Task: estimate the r2SCAN+rVV10 result for As substituting for Si (site 5 of 5) in Sn4Ge3Si5 in P3m1 (1 in 15) (remark: doubtful).
Answer: net spin magnetic moment per cell 0.319 Bohr magnetons and maximum site-projected spin moment 0.027 Bohr magnetons